First-principles data

Q: What does HSE06 ΔSCF on r²SCAN+rVV10 geometries give for a Cl atom (in Cl4H2NSi2; bonded to Si; Cl-Si 2.05 Å) of the adsorbed product of the step O-Si(SiCl3)Cl2* + NH3 → O-Si(SiCl3)Cl(NH2)* + HCl (earlier: Si2Cl6 binds at O-H and loses Cl as HCl; SiCl3 = trichlorosilyl) on α-cristobalite SiO₂(101) with 4.9 Q³ silanols/nm² (at a coverage of 0.61/nm²) (remark: not checked against measurements; the product may have lower forms)?
A: The Cl 2p3/2 BE shift (reference: Cl attached to Si in Si₂Cl₆ vapor) is -0.74 eV.

Task: estimate the ωB97M-V/C-PCM//B3LYP-D4 result for the aqueous cleavage of the B-N bond of B(OH)2-NHB(NH2)2 (a cluster model of boron nitride) by HF (3 further explicit waters, etchant at 1 mol/L, associative path) (remark: this method missed its lab check; the change with temperature is unreliable).
Answer: base-10 logarithm of the per-bond Eyring rate in s⁻¹ at 80 °C and an etchant concentration of 1 mol L⁻¹ 1.0

Q: What does r2SCAN meta-GGA give for cation–anion co-doped tetragonal ZrO₂ (P42/nmc) with Ga on 3.12% of cation sites and F on 1.56% of anion sites (unstressed, disorder represented by a single Zr₃₁GaO₆₃F quasirandom cell) (remark: the same calculation in r2SCAN+rVV10 missed its lab check)?
A: The relative energy with respect to the ferroelectric Pca2_1 phase is 18.7 meV per formula unit.

Task: estimate the harmonic transition-state theory on rev-vdW-DF2 result for the reaction SiCl3I* → SiCl2I* + Cl* on Co/Si-terminated CoSi(100) (remark: this method missed its lab check on barriers; DFT didn't follow the whole path).
Answer: log10 of the rate constant of the forward reaction in s⁻¹ at 200 °C 10.4, log10 of the rate constant of the forward reaction in s⁻¹ at 300 °C 10.7, log10 of the rate constant of the forward reaction in s⁻¹ at 400 °C 11.0, log10 kb (s⁻¹ per site, unit coverages) at 300 °C -1.7 and reactive sticking coefficient at 300 °C (log10) 0.0

Q: What does transition-state theory on r²SCAN+rVV10 give for the reaction [C4H9O3P]H* + HfCl4 → [C4H9O3P]HfCl3* + HCl at a full inhibitor layer of butylphosphonic acid (bound by BuPO3H2 + H* → PC4H10O3* + H2; 5.1 per nm²) on H/Si(100)-(2×1) at one H per dimer atom (A = 1.18 nm², P = 10 Pa) (remark: not checked against measurements; from a constrained structure, not a true saddle; the products lie above the transition state; with estimated vibrations)?
A: The activation energy of the reaction from the adsorbed state, from the local Arrhenius slope at 250 °C is 1.87 eV, the log10 of the forward prefactor in s⁻¹ at 250 °C, with the adsorbed state as the initial state is 12.2, the lg(k/s⁻¹) for the reaction starting from the adsorbed state, 250 °C is -5.8 and the log10 of the reaction probability at 250 °C is -21.0.

Q: What does harmonic transition-state theory on RPBE//rev-vdW-DF2 give for the reaction chd* → cyclo[CH2CHCHCHCHCH]* + H* on Ir(111) (chd: 1,3-cyclohexadiene)?
A: The log10 of the rate constant of the forward reaction in s⁻¹ at 200 °C is 7.9, the log10 of the rate constant of the forward reaction in s⁻¹ at 300 °C is 8.8, the log10 of the rate constant of the forward reaction in s⁻¹ at 400 °C is 9.4, the log10 kb (s⁻¹ per site, unit coverages) at 300 °C is 4.6 and the reactive sticking coefficient at 300 °C (log10) is -3.1.

Task: estimate the ωB97M-V/SMD//B3LYP-D4 result for the conversion of HF and Si(OH)₃(OHfF₃) to Si(OH)₄ and HfF₄ in an aqueous medium (undissociated solutes at 1 mol L⁻¹ in pure water, no explicit solvent molecules) (remark: checked against only a few measurements; the continuum hydrates HF too weakly).
Answer: ΔG_rxn at 25 °C -36.7 kJ mol⁻¹ and ΔrE (electronic) -25.7 kJ mol⁻¹

Task: estimate the PBE0-D3(BJ)//ωB97X-D3(BJ) result for gaseous GaMe2(iPr) (name: isopropyldimethylgallium) (remark: not checked against measurements; the ion is at best metastable).
Answer: adiabatic electron affinity Eea -0.01 eV and anion VDE 0.74 eV

Task: estimate the DFT (PBEsol) result for a Na interstitial in hexagonal La₂O₃ (No. 164) (in the lowest-lying minimum on its diffusion path) (remark: not checked against measurements).
Answer: relaxation volume in charge state +1 with the Fermi level at the valence band maximum 6.4 Å3 and V_rel (q = +1, EF = CBM) 6.7 Å3

Q: What does LDA on r²SCAN+rVV10 geometries give for a ferroelectric Pca2_1 Hf₀.₅Zr₀.₅O₂(111) film sandwiched between Ru(0001) electrodes under short-circuit conditions (6 cation planes thick, ordered alloy, hcp Ru strained to fit the film, abrupt single-domain model, polarization counted from cubic fluorite, with Si in place of all the outermost cations at its top interface) (remark: not checked against measurements)?
A: The ferroelectric modulation of the two-interface mean electron barrier (P↑ minus P↓) is 0.24 eV and the areal energy difference ΔE/A (polarised up minus polarised down) is -0.09 J/m^2.

Q: What does ωB97M-V/SMD//B3LYP-D4 with no outer waters give for the aqueous conversion of [HfCl5(H2O)]⁻ (octahedral, singlet) to [HfCl5(H2O)2]⁻ (pentagonal bipyramidal, singlet) (water gained or lost referenced to the liquid) (remark: not checked against measurements)?
A: The standard Gibbs energy change (ΔG°, 25 °C) is 20.8 kJ mol⁻¹.

Q: What does optB88-vdW//rev-vdW-DF2 give for the reaction Ir(acac)(CO)2(g) + 6 Al(CH3)2Cl(g) → IrAl3(s) + AlH2(acac)(g) + 2 AlCl3(g) + 6 C2H2(g) + 2 CO(g) + 11 H2(g) (acac: acetylacetonate) (remark: this method missed its lab check, putting depositions too far uphill)?
A: The electronic energy change of the reaction, ΔE is 17.55 eV, the ΔG at 200 °C with each gas at 1 bar is 7.09 eV, the ΔG at 300 °C with each gas at 1 bar is 5.42 eV and the ΔG at 400 °C with each gas at 1 bar is 3.73 eV.